We ran r2SCAN on MnPt2O6 (P-31m, No. 162) and found that its largest spin moment within a sphere is 2.48 μB.